formula & space group & system & method & remark & surface formation energy with respect to the bulk and H2 molecules [J m⁻²] \\
\hline
diamond cubic Si & Fd-3m & (111) surface, 12.6 Å film, hydrogen-capped & RPBE & - & 0.025 \\
Si3Ge2Sn & Imm2 & (100) surface, H-terminated 8.1 Å slab & DFT-PBEsol & doubtful: it includes the strain energy of another functional's geometry & 0.243 \\
wurtzite SiC & - & (10-10) surface, H-terminated 13.4 Å slab & r2SCAN+rVV10 & doubtful: it includes the strain energy of another functional's geometry & 0.176 \\
α-Sn & - & (111) surface, H-terminated 11.5 Å slab & r2SCAN+SOC & doubtful: it includes the strain energy of another functional's geometry & 0.395 \\
C & Fd-3m & (110) surface, H-terminated 7.5 Å slab & DFT-PBEsol & - & -0.794 \\
Ge & - & (111) surface, H-terminated 10.0 Å slab & DFT-PBE & - & 0.294 \\
Sn3Si & P3m1 & (11-20) surface, H-terminated 4.4 Å slab & DFT-PBE & - & 0.335 \\
Ge4Si & C2/m & (001) surface, H-terminated 11.0 Å slab & PET-OMAD-S (machine-learned potential) & - & 0.463 \\
GeSi3 & Pmc2_1 & (010) surface, H-terminated 20.1 Å slab & DFT-PBEsol & - & 0.238 \\
2H-SiGe & - & (11-20) surface, H-terminated 9.9 Å slab & PET-OMAD-S (machine-learned potential) & - & 0.229 \\
Sn2GeSi & R3m & (11-20) surface, H-terminated 4.3 Å slab & PET-OMat-S+D3(BJ) (machine-learned potential) & - & 0.399 \\
SnSiGe2 & Pmn21 & (100) surface, 8.2 Å film, hydrogen-capped & MACE-MPA-0 (machine-learned potential) & - & 0.234 \\
wurtzite SnC & P6_3mc & (10-10) surface, H-terminated 9.2 Å slab & PW91 & doubtful: it includes the strain energy of another functional's geometry & -0.307 \\
Si3GeSn2 & Imm2 & (100) surface, 8.2 Å film, hydrogen-capped & DFT-PBE & doubtful: it includes the strain energy of another functional's geometry & 0.064 \\
SnGeSi4 & P3m1 & (11-20) surface, H-terminated 4.0 Å slab & DFT-PBE & - & 0.139 \\
SnSi3 & C2/m & (110) surface, H-terminated 11.6 Å slab & DFT (LDA) & doubtful: it includes the strain energy of another functional's geometry & 0.205 \\
SnGe & P3m1 & (11-20) surface, H-terminated 8.6 Å slab & PET-MAD-S 1.6 (machine-learned potential) & - & 0.415 \\
Ge3Si & R3m & (11-20) surface, H-terminated 9.9 Å slab & DFT (LDA) & doubtful: it includes the strain energy of another functional's geometry & 0.239 \\
GeSi5 & Imm2 & (100) surface, 7.8 Å film, hydrogen-capped & LAK & doubtful: it includes the strain energy of another functional's geometry & 0.068 \\
GeSi2 & C2/c & (001) surface, 9.7 Å film, hydrogen-capped & PET-OMat-S (machine-learned potential) & - & 0.104 \\
SnSi2Ge3 & Imm2 & (010) surface, H-terminated 6.1 Å slab & DFT-PBE & doubtful: it includes the strain energy of another functional's geometry & 0.242 \\
SnGe3 & R3m & (11-20) surface, H-terminated 4.2 Å slab & DFT-PBEsol & - & 0.351 \\
SnSi2 & I-4m2 & (100) surface, H-terminated 4.1 Å slab & PET-OMat-S (machine-learned potential) & - & 0.146 \\
SnSi5 & Imm2 & (010) surface, H-terminated 11.9 Å slab & DFT-PBEsol & - & 0.185 \\